Simulation summary

Within ωB97X-D3(BJ), the gas-phase ligand-exchange reaction ScCl₃ + Si₂H₆ → ScHCl₂ + SiH₃SiH₂Cl is found to have a reaction entropy change ΔS at 298 K and a pressure of 1 bar of 26.7 J/(mol K) and a ΔZPE of reaction of -4.7 kJ mol⁻¹. the gas-phase reaction Hf(MeCp)2(CH3)2 + B(OH)(OSiH3)2 → Hf(OB(OSiH3)2)(MeCp)2(CH3) + CH4 (second reactant: a molecular model of boron's hydroxyl; surface modeled: silica) was studied in ωB97X-D3(BJ), where its reaction entropy change ΔS at 298 K and a pressure of 1 bar equals -48.8 J/(mol K) and its ΔZPE of reaction equals -0.8 kJ mol⁻¹. Within ωB97X-D3(BJ), the gas-phase reaction CH3CH2OH + cyclo[OSiH2OSiH2] → CH3CH2OSiH2OSiH2OH (second reactant: a molecular model of a siloxane ring of two Si; surface modeled: silica) is found to have a reaction entropy change ΔS at 298 K and a pressure of 1 bar of -136.8 J/(mol K) and a ΔZPE of reaction of 4.8 kJ mol⁻¹. Within ωB97X-D3(BJ), the abstraction HfCl₄(g) + CH₃(g) → HfCl₃(g) + CH₃Cl(g) is found to have a reaction entropy change ΔS at 298 K and a pressure of 1 bar of 18.0 J/(mol K) and a ΔZPE of reaction of 17.6 kJ mol⁻¹. Within ωB97X-D3(BJ), the gas-phase protolysis Cu(acac)2 + HCl → Cu(acac)Cl + Hacac (Hacac: acetylacetone (enol), acac: acetylacetonate) is found to have a reaction entropy change ΔS at 298 K and a pressure of 1 bar of 53.7 J/(mol K) and a ΔZPE of reaction of 11.3 kJ mol⁻¹. the bimolecular oxidative-addition reaction between PtCl₂(CO)₂(g) and CH₃OH(g) producing PtH(CH₃O)Cl₂(CO)₂(g) was studied in ωB97X-D3(BJ), where its reaction entropy change ΔS at 298 K and a pressure of 1 bar equals -151.1 J/(mol K) and its ΔZPE of reaction equals -1.4 kJ mol⁻¹. the gas-phase ligand-exchange reaction Rh(CH₂CHCH₂)₃ + BH₃ → RhH(CH₂CHCH₂)₂ + BH₂CH₂CHCH₂ was studied in ωB97X-D3(BJ), where its reaction entropy change ΔS at 298 K and a pressure of 1 bar equals 48.9 J/(mol K) and its ΔZPE of reaction equals 2.4 kJ mol⁻¹. Within ωB97X-D3(BJ), the gas-phase ligand exchange CuCl + BH3 → CuH + BH2Cl is found to have a reaction entropy change ΔS at 298 K and a pressure of 1 bar of 5.0 J/(mol K) and a ΔZPE of reaction of -4.4 kJ mol⁻¹. the gas-phase insertion reaction of SiH₂ with In(CH₃)₃ giving In(SiH₂CH₃)(CH₃)₂ was studied in ωB97X-D3(BJ), where its reaction entropy change ΔS at 298 K and a pressure of 1 bar equals -145.2 J/(mol K) and its ΔZPE of reaction equals 18.3 kJ mol⁻¹. the gas-phase abstraction RhCl(CO)2 + H → Rh(CO)2 + HCl was studied in ωB97X-D3(BJ), where its reaction entropy change ΔS at 298 K and a pressure of 1 bar equals 30.7 J/(mol K) and its ΔZPE of reaction equals 10.5 kJ mol⁻¹. Within ωB97X-D3(BJ), the gas-phase reaction Si(CH3)3(NHSi(CH3)3) + Si(NH2)4 → Si(CH3)3(NH2) + Si(CH3)3(NHSi(NH2)3) (second reactant: a molecular model of an amino group; surface modeled: silicon nitride) is found to have a reaction entropy change ΔS at 298 K and a pressure of 1 bar of 22.5 J/(mol K) and a ΔZPE of reaction of -1.1 kJ mol⁻¹. Within ωB97X-D3(BJ), the gas-phase insertion reaction of SiF₂ with WOCl₄ giving WO(SiClF₂)Cl₃ is found to have a reaction entropy change ΔS at 298 K and a pressure of 1 bar of -164.5 J/(mol K) and a ΔZPE of reaction of 7.8 kJ mol⁻¹. Within ωB97X-D3(BJ), the gas-phase ligand exchange Cu(Me-amd) + Si2H6 → CuH + CH3NC(CH3)N(CH3)SiH2SiH3 (Me-amd: N,N'-dimethylacetamidinate) is found to have a reaction entropy change ΔS at 298 K and a pressure of 1 bar of -22.0 J/(mol K) and a ΔZPE of reaction of -0.5 kJ mol⁻¹. the gas-phase protolysis SiHCl3 + CH3OH → SiHCl2OCH3 + HCl was studied in ωB97X-D3(BJ), where its reaction entropy change ΔS at 298 K and a pressure of 1 bar equals -11.2 J/(mol K) and its ΔZPE of reaction equals -8.6 kJ mol⁻¹. the gas-phase ligand exchange Ir(acac)(cod) + AlH3 → IrH(cod) + AlH2(acac) (acac: acetylacetonate, cod: 1,5-cyclooctadiene) was studied in ωB97X-D3(BJ), where its reaction entropy change ΔS at 298 K and a pressure of 1 bar equals 37.9 J/(mol K) and its ΔZPE of reaction equals 6.9 kJ mol⁻¹. Within ωB97X-D3(BJ), the gas-phase silylation IrCp(CO)2 + SiH4 → Ir(SiH3)(CO)2 + CpH is found to have a reaction entropy change ΔS at 298 K and a pressure of 1 bar of 46.8 J/(mol K) and a ΔZPE of reaction of 4.3 kJ mol⁻¹. the gas-phase abstraction Ru(CH2CHCHCH2)(PhEt) + CH3 → Ru(cyclo[C(CH2CH2)CHCHCHCHCH])(CH2CHCHCH2) + CH4 (PhEt: ethylbenzene) was studied in ωB97X-D3(BJ), where its reaction entropy change ΔS at 298 K and a pressure of 1 bar equals -4.1 J/(mol K) and its ΔZPE of reaction equals 0.7 kJ mol⁻¹. the gas-phase reaction Ru(tmm)(CO)2 + SiH(OSiH3)3 → RuH(Si(OSiH3)3)(tmm)(CO)2 (second reactant: a molecular model of a hydride; surface modeled: silica; tmm: trimethylenemethane) was studied in ωB97X-D3(BJ) (remark: a species has a lower, rearranged form; the bond is only partly broken in the product), where its reaction entropy change ΔS at 298 K and a pressure of 1 bar equals -201.1 J/(mol K) and its ΔZPE of reaction equals 5.7 kJ mol⁻¹. the homogeneous gas-phase silylation step AlH(CH₃)₂ + SiH₄ → AlH(SiH₃)(CH₃) + CH₄ was studied in ωB97X-D3(BJ), where its reaction entropy change ΔS at 298 K and a pressure of 1 bar equals 8.9 J/(mol K) and its ΔZPE of reaction equals 6.7 kJ mol⁻¹. the gas-phase reaction Hf(CH3O)(MeCp)2(CH3) + SiH3OH → Hf(OSiH3)(MeCp)2(CH3) + CH3OH (second reactant: a molecular model of a lone silanol, in its smallest model; surface modeled: silica) was studied in ωB97X-D3(BJ), where its reaction entropy change ΔS at 298 K and a pressure of 1 bar equals -9.1 J/(mol K) and its ΔZPE of reaction equals 2.9 kJ mol⁻¹. the gas-phase abstraction reaction of H atoms with WOF₄ to give WOF₃ and HF was studied in ωB97X-D3(BJ), where its reaction entropy change ΔS at 298 K and a pressure of 1 bar equals 68.9 J/(mol K) and its ΔZPE of reaction equals 14.5 kJ mol⁻¹. Within ωB97X-D3(BJ), the gas-phase oxidative addition Rh(acac)(CO) + H2O → RhH(acac)(OH)(CO) (acac: acetylacetonate) is found to have a reaction entropy change ΔS at 298 K and a pressure of 1 bar of -150.9 J/(mol K) and a ΔZPE of reaction of 4.1 kJ mol⁻¹. the gas-phase ligand exchange Rh(Me-amd)(CO)2 + BH3 → RhH(CO)2 + BH2N(C(CH3)(NCH3))(CH3) (Me-amd: N,N'-dimethylacetamidinate) was studied in ωB97X-D3(BJ), where its reaction entropy change ΔS at 298 K and a pressure of 1 bar equals 47.5 J/(mol K) and its ΔZPE of reaction equals 4.7 kJ mol⁻¹. the gas-phase reaction Ru(chd)(CO)2 + Si(OH)(CH3)(OSiH3)2 → RuH(OSi(CH3)(OSiH3)2)(chd)(CO)2 (second reactant: a molecular model of a silanol beside a methyl; surface modeled: a low-k organosilicate; chd: 1,3-cyclohexadiene) was studied in ωB97X-D3(BJ) (remark: the new group bends back onto the metal, which a surface may not allow), where its reaction entropy change ΔS at 298 K and a pressure of 1 bar equals -230.7 J/(mol K) and its ΔZPE of reaction equals 5.4 kJ mol⁻¹. the bimolecular oxidative-addition reaction between CuCl(g) and SiH₄(g) producing CuH(SiH₃)Cl(g) was studied in ωB97X-D3(BJ) (remark: a species has a lower, rearranged form; a species is a high-lying triplet, not what would really form), where its reaction entropy change ΔS at 298 K and a pressure of 1 bar equals -84.3 J/(mol K) and its ΔZPE of reaction equals -5.8 kJ mol⁻¹. the gas-phase ligand exchange BF3 + BCl3 → BClF2 + BCl2F was studied in ωB97X-D3(BJ), where its reaction entropy change ΔS at 298 K and a pressure of 1 bar equals 18.9 J/(mol K) and its ΔZPE of reaction equals -0.2 kJ mol⁻¹. the gas-phase ligand exchange Co(CH2CHCH2)(CO)3 + AlCl3 → CoCl(CO)3 + Al(CH2CHCH2)Cl2 was studied in ωB97X-D3(BJ), where its reaction entropy change ΔS at 298 K and a pressure of 1 bar equals 62.4 J/(mol K) and its ΔZPE of reaction equals -11.7 kJ mol⁻¹. the gas-phase oxidative addition Rh(EtCp) + HCl → RhH(EtCp)Cl was studied in ωB97X-D3(BJ), where its reaction entropy change ΔS at 298 K and a pressure of 1 bar equals -160.3 J/(mol K) and its ΔZPE of reaction equals 10.7 kJ mol⁻¹. the formation of RuO₃(NH₂)(OH) from RuO₄ and NH₃ via gas-phase addition was studied in ωB97X-D3(BJ) (remark: a species has a lower, rearranged form), where its reaction entropy change ΔS at 298 K and a pressure of 1 bar equals -124.4 J/(mol K) and its ΔZPE of reaction equals 7.9 kJ mol⁻¹. the gas-phase abstraction reaction of O atoms with SiH₄ to give SiH₃ and OH was studied in ωB97X-D3(BJ), where its reaction entropy change ΔS at 298 K and a pressure of 1 bar equals 35.0 J/(mol K) and its ΔZPE of reaction equals -4.3 kJ mol⁻¹. Within ωB97X-D3(BJ), the gas-phase silylation Ru(EtCp)2 + SiH4 → Ru(EtCp)(SiH3) + EtCpH (EtCpH: 1-ethylcyclopentadiene) is found to have a reaction entropy change ΔS at 298 K and a pressure of 1 bar of 68.2 J/(mol K) and a ΔZPE of reaction of -1.1 kJ mol⁻¹. the gas-phase reaction Hf(MeCp)2(CH3)2 + Si(NH2)4 → Hf(NHSi(NH2)3)(MeCp)(CH3)2 + MeCpH (second reactant: a molecular model of an amino group; surface modeled: silicon nitride; MeCpH: 1-methylcyclopentadiene) was studied in ωB97X-D3(BJ) (remark: the new group bends back onto the metal, which a surface may not allow), where its reaction entropy change ΔS at 298 K and a pressure of 1 bar equals 29.5 J/(mol K) and its ΔZPE of reaction equals -3.9 kJ mol⁻¹.